{"compound": "NbWS4", "system": "phosphorus substitutional on sulfur (P_{S}) (next to 1 Nb and 2 W) in a sheet, 4.17% P doping", "method": "PBEsol", "vertical distance between the top and bottom atoms [Å]": 3.146, "⟨dNN⟩ (dopant site, 3-fold coordination) [Å]": 2.421, "per-atom area change ΔA/A0 [%]": 0.104}
{"compound": "CoPI", "space_group": "#29", "system": "sheet, 1-layer-thick film", "method": "rev-vdW-DF2", "vertical distance between the top and bottom atoms [Å]": 5.702}
{"compound": "SnBiSbTe4", "system": "neutral bismuth-on-antimony antisite defect (Bi_{Sb}) in a sheet, 28 atoms/cell", "method": "PBE", "vertical distance between the top and bottom atoms [Å]": 11.26, "mean outward NN displacement Δr around the defect [Å]": 0.056, "largest displacement of a host atom [Å]": 0.088}
{"compound": "hafnium disulfide (HfS2)", "system": "antimony substitutional on sulfur (Sb_{S}) in a sheet, 7.14% Sb doping", "method": "PBE", "vertical distance between the top and bottom atoms [Å]": 3.494, "⟨dNN⟩ (dopant site, 3-fold coordination) [Å]": 2.992, "per-atom area change ΔA/A0 [%]": 0.053}
{"compound": "MoSeTe", "system": "neutral vacant tellurium site (Va_{Te}) (site 2 of 2) in a sheet, 36 atoms/cell", "method": "r2SCAN", "vertical distance between the top and bottom atoms [Å]": 3.960, "mean outward NN displacement Δr around the defect [Å]": 0.128, "largest displacement of a host atom [Å]": 0.181}
{"compound": "Ge2AsP", "system": "silicon substitutional on arsenic (Si_{As}) (site 3 of 3) in a sheet, 16.7% Si doping", "method": "PBE", "vertical distance between the top and bottom atoms [Å]": 5.013, "⟨dNN⟩ (dopant site, 3-fold coordination) [Å]": 2.398, "per-atom area change ΔA/A0 [%]": 0.818}
{"compound": "CdSn3O4", "system": "aluminum substitutional on tin (Al_{Sn}) (site 1 of 2) in a sheet, 8.33% Al doping", "method": "PBEsol", "vertical distance between the top and bottom atoms [Å]": 3.456, "⟨dNN⟩ (dopant site, 4-fold coordination) [Å]": 1.794, "per-atom area change ΔA/A0 [%]": -5.387}
{"compound": "r-BN", "space_group": "R3m", "system": "sheet, 4 layers", "method": "r2SCAN+rVV10", "remark": "doubtful", "vertical distance between the top and bottom atoms [Å]": 9.823}
{"compound": "H4CdZnO4", "space_group": "#10", "system": "sheet, 1-layer-thick film", "method": "r2SCAN+D3(BJ)", "vertical distance between the top and bottom atoms [Å]": 4.107, "length of lattice vector a [Å]": 3.312, "b [Å]": 5.827}
{"compound": "BiSbSeTe2", "system": "neutral tellurium-on-bismuth antisite defect (Te_{Bi}) in a sheet, 20 atoms/cell", "method": "PBEsol", "vertical distance between the top and bottom atoms [Å]": 7.118, "mean outward NN displacement Δr around the defect [Å]": 0.027, "largest displacement of a host atom [Å]": 0.365}
{"compound": "CdCl2", "system": "neutral Cl vacancy in a sheet, under +0.8% of biaxial strain in its plane, 36-atom cell", "method": "PBEsol", "vertical distance between the top and bottom atoms [Å]": 2.989, "mean outward NN displacement Δr around the defect [Å]": -0.055, "largest displacement of a host atom [Å]": 0.151}
{"compound": "NbMoReS6", "system": "neutral vacant sulfur site (Va_{S}) (next to 2 Nb and 1 Re) in a sheet, 27 atoms/cell", "method": "r2SCAN", "vertical distance between the top and bottom atoms [Å]": 3.223, "mean outward NN displacement Δr around the defect [Å]": -0.001, "largest displacement of a host atom [Å]": 0.102}
{"compound": "TiSnS2Se2", "system": "bismuth substitutional on tin (Bi_{Sn}) in a sheet, 25% Bi doping", "method": "r2SCAN", "vertical distance between the top and bottom atoms [Å]": 3.110, "⟨dNN⟩ (dopant site, 6-fold coordination) [Å]": 2.803, "per-atom area change ΔA/A0 [%]": 1.058}
{"compound": "TiGaCl6", "system": "neutral Ti vacancy in a sheet, 32-atom cell", "method": "PBE", "vertical distance between the top and bottom atoms [Å]": 3.378, "mean outward NN displacement Δr around the defect [Å]": 0.245, "largest displacement of a host atom [Å]": 0.984}
{"compound": "niobium diselenide (NbSe2)", "system": "bismuth substitutional on niobium (Bi_{Nb}) in a sheet, 25% Bi doping", "method": "PBE", "vertical distance between the top and bottom atoms [Å]": 3.466, "⟨dNN⟩ (dopant site, 6-fold coordination) [Å]": 2.873, "per-atom area change ΔA/A0 [%]": 9.042}
{"compound": "Bi3SbSe6", "system": "neutral vacant bismuth site (Va_{Bi}) (site 2 of 3) in a sheet, 20 atoms/cell", "method": "LDA", "vertical distance between the top and bottom atoms [Å]": 6.916, "mean outward NN displacement Δr around the defect [Å]": -0.052, "largest displacement of a host atom [Å]": 0.288}